DFT results

DFT-LDA gives CaMg2Ga4 (I4/mmm) an electronic density of states near the Fermi level (within about 0.2 eV) of 0.459 states/eV per atom.

optB86b-vdW gives NbRh2 (Fd-3m) an electronic density of states near the Fermi level (within about 0.2 eV) of 1.469 states/eV per atom.

SOGGA11 predicts that monoclinic Cu₃AgIr (Cm) (biaxially strained by +3.6% in the (001) plane) has an electronic density of states near the Fermi level (within about 0.2 eV) of 0.639 states/eV per atom, an energy relative to the unstrained structure of 30.05 meV/atom and an average in-plane stress (σxx + σyy)/2 (tensile > 0) of 9.298 GPa.

r2SCAN meta-GGA gives orthorhombic HfNbB₂ (Amm2) an electronic density of states near the Fermi level (within about 0.2 eV) of 0.328 states/eV per atom, a mean magnitude of the group velocity on the Fermi surface of 5.412 10⁵ m/s, a directionally averaged bare plasma frequency of 4.864 eV and a ρ × λ (directional average) of 12.44 10⁻¹⁶ Ω m².

LAK gives orthorhombic AlNi₄La (Cmmm) an electronic density of states near the Fermi level (within about 0.2 eV) of 0.460 states/eV per atom.

DFT-LDA predicts that rhombohedral WCl₃ (R3̄c) (remark: doubtful: a missing or small moment may come from starting with too little spin, or none) has an electronic density of states near the Fermi level (within about 0.2 eV) of 0.725 states/eV per atom.

r2SCAN meta-GGA gives VIr3 (Pm-3m) (on the lattice of TiIr3) an electronic density of states near the Fermi level (within about 0.2 eV) of 0.501 states/eV per atom, a mean magnitude of the group velocity on the Fermi surface of 5.036 10⁵ m/s, a directionally averaged bare plasma frequency of 5.413 eV and a ρ × λ (directional average) of 11.10 10⁻¹⁶ Ω m².

DFT-LDA gives Mo2ReSSe5 (Cm) (-1.6% biaxial strain in the (001) plane) an electronic density of states near the Fermi level (within about 0.2 eV) of 0.448 states/eV per atom.

r2SCAN meta-GGA predicts that EuGe2-type BaSi₂ has an electronic density of states near the Fermi level (within about 0.2 eV) of 0.285 states/eV per atom and a mean magnitude of the group velocity on the Fermi surface of 5.728 10⁵ m/s.

HSE06 hybrid DFT predicts that tetragonal AgYLaSr (P4mm) has an electronic density of states near the Fermi level (within about 0.2 eV) of 0.954 states/eV per atom and a mean magnitude of the group velocity on the Fermi surface of 2.803 10⁵ m/s.

HSE06 hybrid DFT gives orthorhombic Ni₅Ta (Cmmm) (biaxially strained by -2.25% in the (001) plane) an electronic density of states near the Fermi level (within about 0.2 eV) of 0.452 states/eV per atom, an energy relative to the unstrained structure of 12.05 meV/atom and an average in-plane stress (σxx + σyy)/2 (tensile > 0) of -7.740 GPa.

vdW-DF2 predicts that rhombohedral NiCoGeSi₃ (R3m) (+1.6% strain applied along the [0001] axis) has an electronic density of states near the Fermi level (within about 0.2 eV) of 0.296 states/eV per atom, an energy relative to the unstrained structure of 1.152 meV/atom and a uniaxial stress σ (positive in tension) of 1.434 GPa.

rVV10 gives trigonal TaZrTiSe₆ (P3m1) an electronic density of states near the Fermi level (within about 0.2 eV) of 0.424 states/eV per atom.

HSE06 hybrid DFT predicts that tetragonal Zn₄RuMn (P4/mmm) (remark: doubtful: the cell isn't fully relaxed) has an electronic density of states near the Fermi level (within about 0.2 eV) of 0.320 states/eV per atom, a spin polarization near EF of -36.97 % and a largest on-site spin moment of 4.316 μ_B.

BEEF-vdW gives rhombohedral VTa₂MoC₃ (R3m) an electronic density of states near the Fermi level (within about 0.2 eV) of 0.485 states/eV per atom.

HISS predicts that tetragonal Cu₃Rh₂ (I4/mmm) has an electronic density of states near the Fermi level (within about 0.2 eV) of 0.353 states/eV per atom, a spin polarization near EF of -32.14 % and a largest on-site spin moment of 1.429 μ_B.

LDA (VWN) gives GeSe2 (P63mc) (on the lattice of SnSe2) an electronic density of states near the Fermi level (within about 0.2 eV) of 0.386 states/eV per atom.

revTPSS gives cubic CrMoV₂ (Fm3̄m) (+0.75% strain applied along the [110] axis) an electronic density of states near the Fermi level (within about 0.2 eV) of 0.839 states/eV per atom and a mean magnitude of the group velocity on the Fermi surface of 5.110 10⁵ m/s.

DFT-LDA gives orthorhombic NiMn₃Lu₂Ge₄ (C222) an electronic density of states near the Fermi level (within about 0.2 eV) of 0.649 states/eV per atom, a spin polarization near EF of -8.30 % and a largest on-site spin moment of 1.920 μ_B.

mBEEF gives WC-type HfS (P-6m2) (+2.4% biaxial strain in the (11-20) plane, other dimensions held) an electronic density of states near the Fermi level (within about 0.2 eV) of 0.064 states/eV per atom, an energy relative to the unstrained structure of 21.30 meV/atom and an average in-plane stress (σxx + σyy)/2 (tensile > 0) of 8.325 GPa.

LAK gives rhombohedral TlZnAsSe (R3m) an electronic density of states near the Fermi level (within about 0.2 eV) of 0.027 states/eV per atom.

WC predicts that ScPdCuGe2 (I-4m2) has an electronic density of states near the Fermi level (within about 0.2 eV) of 0.365 states/eV per atom.

r2SCAN meta-GGA gives cubic Cu₂As (Fm3̄m) an electronic density of states near the Fermi level (within about 0.2 eV) of 0.387 states/eV per atom, a mean magnitude of the group velocity on the Fermi surface of 8.079 10⁵ m/s, a shear modulus (VRH average) of 31.03 GPa, a VRH-averaged elastic modulus E of 85.19 GPa, a c11 of 135.3 GPa and a c12 of 99.78 GPa.

HSE06 hybrid DFT gives tetragonal MoTiCN (P4mm) an electronic density of states near the Fermi level (within about 0.2 eV) of 0.405 states/eV per atom.

MS2 gives cubic CdMn₃N (Pm3̄m) (in the Mn₃ZnN lattice) an electronic density of states near the Fermi level (within about 0.2 eV) of 0.487 states/eV per atom, a spin polarization near EF of -42.16 % and a largest on-site spin moment of 3.218 μ_B.

r²SCAN+rVV10 gives orthorhombic Pb₃HgS₃Se (Pmmm) an electronic density of states near the Fermi level (within about 0.2 eV) of 0.066 states/eV per atom.

LDA (VWN) predicts that TaAs2 (P6422) (remark: doubtful) has an electronic density of states near the Fermi level (within about 0.2 eV) of 0.507 states/eV per atom.

GGA-PBEsol predicts that Sr5Mg (P4/mmm) has an electronic density of states near the Fermi level (within about 0.2 eV) of 1.302 states/eV per atom, a shear modulus (VRH average) of 5.95 GPa, a VRH-averaged elastic modulus E of 15.65 GPa, a c11 of 24.45 GPa, a c12 of 3.99 GPa and a c13 of 13.62 GPa.

GGA-PBEsol predicts that rhombohedral Hf₂BTe (R3̄m) has an electronic density of states near the Fermi level (within about 0.2 eV) of 0.419 states/eV per atom, a mean magnitude of the group velocity on the Fermi surface of 5.216 10⁵ m/s, a shear modulus (VRH average) of 85.75 GPa, a VRH-averaged elastic modulus E of 210.7 GPa, a c11 of 239.2 GPa and a c12 of 63.06 GPa.

HSEsol predicts that hexagonal Cu₂Li₃Zr₃ (P6̄2m) has an electronic density of states near the Fermi level (within about 0.2 eV) of 0.569 states/eV per atom.

r2SCAN meta-GGA predicts that orthorhombic ZnNiLa₂ (Amm2) has an electronic density of states near the Fermi level (within about 0.2 eV) of 0.893 states/eV per atom and a mean magnitude of the group velocity on the Fermi surface of 2.476 10⁵ m/s.

r²SCAN+SOC predicts that SrIrCuZn (R3m) (-1.5% uniaxial strain along [1-100], other dimensions held) has an electronic density of states near the Fermi level (within about 0.2 eV) of 0.421 states/eV per atom, a mean magnitude of the group velocity on the Fermi surface of 4.727 10⁵ m/s, an energy relative to the unstrained structure of 2.769 meV/atom and a uniaxial stress σ (positive in tension) of -2.769 GPa.